Computed values

[LAK on r²SCAN geometries] heavily Sb-doped Si3Ge (P-4m2) with 1.04% substitution on the Si sublattice (3.8×10²⁰ cm⁻³), chemically ordered alloy, supercell of neutral dopants, mm2 dopant site with 2 Si and 2 Ge nearest neighbors, lattice constants from undoped r2SCAN, SOC not included (remark: not checked against measurements): theoretical band gap of the undoped host = 0.928 eV
[DFT (r2SCAN)] S-substituted BP (F-43m, 1.56% S occupancy on the P site, 6.7×10²⁰ cm⁻³), periodic charge-neutral doping, pristine r2SCAN lattice constants, SOC not included (remark: not checked against measurements): theoretical band gap of the undoped host = 1.411 eV
[LAK on r²SCAN geometries] heavily V-doped Si3Ge (P-4m2) with 6.25% substitution on the Ge sublattice (7.5×10²⁰ cm⁻³), chemically ordered alloy, periodic neutral impurities, r2SCAN lattice of the undoped host, spin-orbit coupling neglected (remark: not checked against measurements): theoretical band gap of the undoped host = 0.929 eV, theoretical gap between the doped cell's filled and empty bands (at the sampled k-points) = 0.294 eV
[LAK on r²SCAN geometries] Si-substituted BP (F-43m, 1.56% Si occupancy on the P site, 6.7×10²⁰ cm⁻³), periodic charge-neutral doping, pristine r2SCAN lattice constants, SOC not included (remark: not checked against measurements): theoretical band gap of the undoped host = 1.768 eV
[HSE06 on r²SCAN geometries] β-Ga2O3 (C2/m) with P on 8.33% of the Ga sites (3.2×10²¹ cm⁻³), periodic array of neutral dopants, site beside 4 O, at the undoped r2SCAN lattice, site symmetry m, no spin-orbit coupling (remark: not checked against measurements): theoretical band gap of the undoped host = 4.151 eV
[HSE06 on r²SCAN geometries] Si3Ge (P-4m2) with S on 6.25% of the Ge sites (7.5×10²⁰ cm⁻³), ordered alloy, periodic array of neutral dopants, at the undoped r2SCAN lattice, no spin-orbit coupling (remark: not checked against measurements): theoretical band gap of the undoped host = 0.908 eV
[HSE06 on r²SCAN geometries] N-substituted InSb (F-43m, 3.12% N occupancy on the Sb site, 4.5×10²⁰ cm⁻³), periodic doping, neutral charge state, lattice vectors held at pristine r2SCAN+rVV10 values, SOC off (remark: not checked against measurements): theoretical band gap of the undoped host = 0.323 eV
[DFT (r2SCAN)] N-substituted InSb (F-43m, 6.25% N occupancy on the Sb site, 9.0×10²⁰ cm⁻³), periodic doping, neutral charge state, lattice vectors held at pristine r2SCAN+rVV10 values, SOC off (remark: not checked against measurements): theoretical band gap of the undoped host = 0.112 eV
[LAK on r²SCAN geometries] anatase-phase TiO2 (space group I41/amd) with 3.12% of the Ti atoms replaced by W (9.1×10²⁰ cm⁻³), periodic charge-neutral doping, pristine r2SCAN lattice constants, SOC not included (remark: not checked against measurements): theoretical band gap of the undoped host = 2.745 eV
[TASK on r²SCAN geometries] substitutionally W-doped Zn2SnO4 (P4122) (12.5% of Zn sites, 3.1×10²¹ cm⁻³), neutral impurity under periodic boundary conditions, site surrounded by 6 O, site-symmetry group 2, cell held at the undoped r2SCAN lattice, without spin-orbit coupling (remark: not checked against measurements): theoretical band gap of the undoped host = 2.893 eV